At the LAK on r²SCAN geometries level, a Zn atom (bonded to 4 O; to 3 O without the defect; 2.59 Å from the defect) at interstitial H (charge +1; as a hydroxyl; nearest metals Ga at 2.4 Å, Ga at 2.4 Å, Zn at 2.5 Å, Zn at 2.6 Å and Zn at 2.9 Å) in amorphous Ga-Zn mixed oxide with a molar Ga-to-Zn ratio of 1:1 (remark: such values missed their lab check; a learned potential made the glass) shows a C_Q(⁶⁷Zn) of 24.1 MHz.
At the HSE06 on r²SCAN geometries level, a Ga atom (bonded to 5 O at 1.86 to 2.00 Å) in amorphous In-Ga mixed oxide with a molar In-to-Ga ratio of 3:1 (quenched structure 6, no defects) (remark: such values missed their lab check; a learned potential made the glass; the sign means little, as η is near 1) shows a ⁷¹Ga NMR quadrupolar coupling parameter C_Q of 21.9 MHz.
At the ωB97M-V/C-PCM//B3LYP-D4 level, the SiHF-Si bond along an edge of a ten-atom silicon cage with H caps, as on Si(100), under aqueous peracetic acid/HF oxidation (stepwise oxidation mechanism, with 3 additional explicit waters, etchant as a preformed complex at 1 M) (remark: this method missed its lab check) shows a G_rel of the reactant complex (RC) at 25 °C, with the infinitely separated reactants set to zero of 20.5 kJ mol⁻¹, a free energy of the adduct intermediate relative to the isolated reactants at 25 °C of 57.4 kJ mol⁻¹, a Gibbs free energy change from the separate reactants to transition state 2 (Si–O bond formation, Si–Si and O–O bond rupture, H transfer) at 25 °C of 84.0 kJ mol⁻¹ and a relative Gibbs energy of the post-reaction complex (25 °C, separated reactants as zero) of -483.4 kJ mol⁻¹.
According to HSE06 ΔSCF on r²SCAN+rVV10 geometries, a surface Si atom (bonded to 3 Si, and to Ni of the adsorbate; level with the adsorbate-free surface's top heavy atom) beside the adsorbed product of the step Si-H* + Ni(iPr-amd)2 → Si-Ni(iPr-amd)* + HiPr-amd (iPr-amd = N,N'-diisopropylacetamidinato) on Si(100)-(2×1) with the dangling bond of every dimer atom saturated by one H (surface concentration Γ = 0.85 nm⁻²) (remark: its lab check passed, but had no case like this; the product may have lower forms) has a BE(Si 2p3/2) relative to E_vac of the surface prior to adsorption (single-line experimental calibration) of 103.45 eV and a XPS chemical shift of Si 2p3/2 from the substrate component of -0.46 eV.